DFT results

CHf₂Rh₆ in #225 was studied in MACE-MPA-0 (machine-learned potential), where its K0 equals 237 GPa. Within PBEsol, WRu2Cu in Ama2 is found to have a K0 of 297 GPa. Within MACE-MPA-0 (machine-learned potential), Ca₂MgTe₃ in #9 is found to have a K0 of 30 GPa. Within PBEsol, GeMgO₆Y₂ in #148 is found to have a K0 of 140 GPa. ordered Mg₀.₂₅Hg₀.₃₇₅Zn₀.₃₇₅Te in #156 was studied in PBEsol, where its K0 equals 42 GPa. AgInSe₄Zn₂ in #121 was studied in PBEsol, where its K0 equals 59 GPa. Nb6BiSb in Pm-3 was studied in LDA, where its K0 equals 190 GPa. Within PBEsol, LaPt3Cu2 in P6/mmm is found to have a K0 of 174 GPa. Ta3Pt in Pm-3n was studied in BEEF-vdW, where its K0 equals 222 GPa. Within PBEsol, Ba₂O₆TaTi in #225 is found to have a K0 of 181 GPa. AgCuCdSnSeS3 in P1 was studied in PET-OMat-S (machine-learned potential), where its K0 equals 54 GPa. MgNOSc in #51 was studied in SevenNet-0 (machine-learned potential), where its K0 equals 135 GPa. Within PBEsol, ScCoC2 in Amm2 is found to have a K0 of 197 GPa. Within PBEsol, AgAu₅CdPt in #71 is found to have a K0 of 167 GPa. Cu₄STe₃Ti in #8 was studied in PBEsol, where its K0 equals 68 GPa. ordered Be₂ZnS₁.₅Se₁.₅ in #156 was studied in PBEsol, where its K0 equals 80 GPa. Within PET-MAD-S 1.6 (machine-learned potential), ScTi2N3 in Immm is found to have a K0 of 247 GPa. Within PBEsol, Au₄BiCd₂Sb₂Sn₃ in #121 is found to have a K0 of 79 GPa. IrAsTe in Pmn21 was studied in PET-OMAD-S (machine-learned potential), where its K0 equals 136 GPa. Within PBEsol, Li2Pd3Zn in P4/mmm is found to have a K0 of 105 GPa. Bi₂CuGa₃Se₂ in #115 was studied in HSE06, where its K0 equals 51 GPa. Within PBEsol, NbMoAgAl5 in Pmm2 is found to have a K0 of 141 GPa. Within rev-vdW-DF2, LaPtZn in #187 is found to have a K0 of 88 GPa. RuY₂Zn in #123 was studied in MACE-MPA-0 (machine-learned potential), where its K0 equals 73 GPa.